DFT results

Crystal & Case & Functional & Remark & Result \\
\hline
isolated neutral I–Xe atom pair & lowest-energy electronic solution found, classical scattering integral over the repulsive part of the pair potential, energy as E$_{CM}$ & scalar-relativistic r²SCAN & not checked against measurements & σ$_{MT}$(E = 100 eV) 6.63 Å²; σ$_{MT}$(E = 300 eV) 4.04 Å²; σ$_{MT}$(E = 1000 eV) 2.20 Å²; σ$_{MT}$(E = 3000 eV) 1.15 Å² \\
isolated neutral Cu–Os atom pair & lowest-energy electronic solution found, classical scattering integral over the repulsive part of the pair potential, energy as E$_{CM}$ & scalar-relativistic MP2 & not checked against measurements; less sure, as one determinant describes the pair poorly & σ$_{MT}$(E = 100 eV) 4.22 Å² \\